First-principles data

compound; system; method; remark; result
scission of surface-bound CH2NH2 into surface-bound CH2 and NH2 on Cu(111); -; rev-vdW-DF2; this method missed its lab check; activation energy from the adsorbed reactant 1.37 eV
[AuCl2]⁻ anion in water; geometry: linear, multiplicity: 1; ωB97M-V/SMD//B3LYP-D4 with no outer waters; -; "energy of the highest occupied molecular orbital -9.172 eV; LUMO energy (may be a diffuse state) 0.998 eV; continuum solvation free energy ΔG_solv -196.0 kJ/mol; dipole moment about the center of mass 0.02 D"
CH3F adsorbed on Al-terminated RuAl(100); -; rev-vdW-DF2; this method missed its lab check on binding energies; "harmonic-oscillator adsorption free energy at 10 Pa, 200 °C 0.74 eV; harmonic-oscillator adsorption free energy at 10 Pa, 300 °C 0.94 eV; harmonic-oscillator adsorption free energy at 10 Pa, 400 °C 1.14 eV"
amorphous InGaZnO4 of low density (4.75 g/cm³); "O atom (bonded to 1 Ga and 3 Zn; 2.98 Å from the defect) at an O vacancy (charge 0; the missing O was bonded to 1 In, 1 Ga and 1 Zn; nearest metals In at 1.5 Å, Zn at 1.7 Å, Ga at 2.7 Å, Zn at 2.9 Å and Zn at 3.5 Å)"; r2SCAN; "such values missed their lab check; a learned potential made the glass; includes a lasting rearrangement of the glass"; "¹⁷O QCC (C_Q) 2.46 MHz; EFG asymmetry parameter η 0.52"